Computed values

Crystal; System; Method; Average QTAIM atomic charge of Lu [e]; Average QTAIM atomic charge of Zr [e]; Average QTAIM atomic charge of O [e]
vacancy-compensated Lu-doped Pca2₁ ZrO2, Lu on 6.25% of cation sites and vacancies on 1.56% of O sites; (001) film, +2% biaxial strain, one Zr30Lu2O63 SQS; r2SCAN+rVV10; 2.21; 2.69; -1.35